- MgPd3O6 in Cmmm: r²SCAN+rVV10 net magnetic moment 0.00 μB per atom
- V2O5 in Pnma: r²SCAN+U+rVV10 net magnetic moment 0.00 μB per atom
- Ta2MoCN2 in P3m1: DFT (PBEsol) net magnetic moment 0.00 μB per atom
- CsPb2I5 in Cmmm: r²SCAN+rVV10 net magnetic moment 0.00 μB per atom
- Na3Li(CN2)2 in R-3: r2SCAN meta-GGA net magnetic moment 0.00 μB per atom
- Ra2ThPt2Au4 in P-3m1: r2SCAN meta-GGA net magnetic moment 0.00 μB per atom
- LaBi2 in C2/m: r2SCAN meta-GGA net magnetic moment 0.00 μB per atom
- columbite-type NiV2O6 in Pbcn: r²SCAN+U (remark: the magnetic order is undecided) net magnetic moment 0.22 μB per atom